Calculated properties

We ran SOGGA on the neutral H interstitial (Hᵢ) in ordered Sn₀.₀₆₂₅Ge₀.₃₇₅Si₀.₅₆₂₅ (space group #6) (32-atom supercell, referenced to the pure elements) (remark: doubtful: it includes the strain energy of another functional's geometry) and found that its formation energy E_f is 1.2 eV.
We ran PET-OMAD-S (machine-learned potential) on a neutral Be antisite on the Nb site (Be_Nb) in NbBe₁₂ (space group #139) (Nb-rich limit, 52-atom supercell) and found that its formation energy E_f is 3.4 eV.
We ran DFT-HSE06 on a neutral S antisite on the As site (S_As) (site 1 of 2) in Y₈SiAs₄S₃ (space group #166) (32-atom supercell, referenced to the pure elements) (remark: doubtful: it includes the strain energy of another functional's geometry) and found that its formation energy E_f is -0.7 eV.
When a neutral Ta vacancy (V_Ta) in Ti₂TaSi₃ (space group #10) (36-atom supercell, referenced to the pure elements) is calculated with r2SCAN+SOC (remark: doubtful: it includes the strain energy of another functional's geometry), the formation energy E_f is 1.7 eV.
When a neutral Zr vacancy (V_Zr) (site 3 of 3) in Zr₅P₂S₄ (space group #166) (33-atom supercell, referenced to the pure elements) is calculated with DFT (LDA) (remark: doubtful: it includes the strain energy of another functional's geometry), the formation energy E_f is 6.0 eV.
When a neutral Sb vacancy (V_Sb) in AuPd₆Sb₂ (space group #12) (36-atom supercell, referenced to the pure elements) is calculated with DFT-r2SCAN, the formation energy E_f is 2.0 eV.
When a neutral Al vacancy (V_Al) (site 2 of 2) in Al₂ScSi (space group #119) (36-atom supercell, referenced to the pure elements) is calculated with DFT-r2SCAN (remark: doubtful), the formation energy E_f is 1.9 eV.
We ran DFT-r2SCAN on a neutral Sc antisite on the La site (Sc_La) in Ga₂ScLa (space group #225) (32-atom supercell, referenced to the pure elements) and found that its formation energy E_f is 0.2 eV.
We ran OFR2 on a neutral Sn vacancy (V_Sn) (site 6 of 6) in ZnSn₆CdO₈ (space group #6) (32-atom supercell, referenced to the pure elements) (remark: doubtful: it includes the strain energy of another functional's geometry) and found that its formation energy E_f is 1.9 eV.
When a neutral Al vacancy (V_Al) (site 3 of 4) in ordered AlP₀.₂₅As₀.₇₅ (space group #6) (32-atom supercell, referenced to the pure elements) is calculated with MS-PBEl (remark: doubtful: it includes the strain energy of another functional's geometry), the formation energy E_f is 4.6 eV.
We ran DFT-r2SCAN on the neutral H interstitial (Hᵢ) in Cu₂GeTe₃ (space group #9) (36-atom supercell, referenced to the pure elements) and found that its formation energy E_f is 1.2 eV.
We ran PET-OMat-S+D3(BJ) (machine-learned potential) on a neutral Se antisite on the S site (Se_S) (site 1 of 4) in ordered SnS₁.₆Se₀.₄ (space group #164) (45-atom supercell, referenced to the pure elements) and found that its formation energy E_f is 0.3 eV.
When a neutral Mg vacancy (V_Mg) (4-fold site) in Sn₂Mg₂Sr (space group #129) (30-atom supercell, referenced to the pure elements) is calculated with DFT-PBEsol, the formation energy E_f is 1.6 eV.
When a neutral Co antisite on the Ga site (Co_Ga) in Ga₂Co₂Sr (space group #139) (25-atom supercell, referenced to the pure elements) is calculated with DFT-PBEsol, the formation energy E_f is 1.7 eV.
When a neutral Ga antisite on the Au site (Ga_Au) (5-fold site) in Ga₄InAu₃Ba₂ (space group #115) (30-atom supercell, referenced to the pure elements) is calculated with DFT-PBEsol, the formation energy E_f is 0.3 eV.
When a neutral Se vacancy (V_Se) (site 2 of 3) in PdTa₂Se₆ (space group #12) (27-atom supercell, referenced to the pure elements) is calculated with PET-OMat-S (machine-learned potential) (remark: doubtful: it includes the strain energy of another functional's geometry), the formation energy E_f is 1.9 eV.
We ran DFT (LDA) on a neutral Li interstitial in TiBiAl2O6 (space group R3) (40-atom cell, from the pure elements) (remark: doubtful: it includes the strain energy of another functional's geometry) and found that its formation energy E_f is 0.8 eV.
When a neutral Nb vacancy (site 3 of 3) in TaNb3VN5 (space group Amm2) (50-atom cell, from the pure elements) is calculated with DFT-PBEsol, the formation energy E_f is 4.0 eV.
When a neutral N vacancy (V_N) (next to 1 Al, 3 In and 2 Sc) in AlInScN₃ (space group #10) (48-atom supercell, referenced to the pure elements) is calculated with rMS-RPBEl (remark: doubtful: it includes the strain energy of another functional's geometry), the formation energy E_f is 2.1 eV.
We ran rVV10 on a neutral F interstitial in V2Te9 (space group C2/c) (44-atom cell, from the pure elements) and found that its formation energy E_f is -2.5 eV.
We ran r2SCAN+D4+SOC on a neutral Te antisite on the Se site (Te_Se) (site 4 of 5) in Zn₆Se₅Te (space group #8) (36-atom supercell, referenced to the pure elements) (remark: doubtful: it includes the strain energy of another functional's geometry) and found that its formation energy E_f is 0.6 eV.
We ran DFT-HSE06 on a neutral Pt vacancy (V_Pt) in Pt₄Y₃Ge₄ (space group #12) (33-atom supercell, referenced to the pure elements) (remark: doubtful: it includes the strain energy of another functional's geometry) and found that its formation energy E_f is 2.3 eV.
When a neutral Pd interstitial in Pt4PdS8 (space group R-3m) (26-atom cell, from the pure elements) is calculated with DFT-PBEsol, the formation energy E_f is -0.2 eV.
When a neutral Hg vacancy (V_Hg) in SnHgCu₂S₂Te₂ (space group #5) (32-atom supercell, referenced to the pure elements) is calculated with SevenNet-0 (machine-learned potential), the formation energy E_f is 0.6 eV.
We ran DFT-HSE06 on a neutral Li antisite on the Cd site (Li_Cd) (next to 6 Li, 3 P and 1 Sb) in Cd₂Li₂PSb (space group #160) (24-atom supercell, referenced to the pure elements) (remark: doubtful: it includes the strain energy of another functional's geometry) and found that its formation energy E_f is -0.4 eV.
When a neutral Fr vacancy (V_Fr) in TaFr₂SCl₅ (space group #107) (36-atom supercell, referenced to the pure elements) is calculated with DFT-r2SCAN, the formation energy E_f is 5.4 eV.
We ran DFT-r2SCAN on a neutral Rh vacancy in HfRhNi2 (space group P4/mmm) (32-atom cell, from the pure elements) and found that its formation energy E_f is 2.3 eV.
When a neutral Mg vacancy (V_Mg) in Pt₂WMg (space group #123) (32-atom supercell, referenced to the pure elements) is calculated with PET-MAD-S 1.6 (machine-learned potential), the formation energy E_f is 1.7 eV.
When a neutral Sn vacancy (V_Sn) in Sn₂Co₂CuAg₃ (space group #166) (32-atom supercell, referenced to the pure elements) is calculated with DFT-r2SCAN (remark: doubtful), the formation energy E_f is 1.4 eV.
We ran PET-OMat-S (machine-learned potential) on a neutral Ir vacancy (V_Ir) (7-fold site) in Cu₂Ir₇La₃ (space group #12) (36-atom supercell, referenced to the pure elements) and found that its formation energy E_f is 1.7 eV.
When a neutral Ni vacancy (site 3 of 3) in Zr2PdNi3In2 (space group P-4m2) (32-atom cell, from the pure elements) is calculated with DFT-r2SCAN, the formation energy E_f is 0.5 eV.
When a neutral native Sn interstitial (Snᵢ) in ordered Sn₀.₃₁₂₅Ge₀.₃₁₂₅Si₀.₃₇₅ (space group #156) (48-atom supercell, referenced to the pure elements) is calculated with r2SCAN+rVV10+SOC (remark: doubtful: it includes the strain energy of another functional's geometry), the formation energy E_f is 2.3 eV.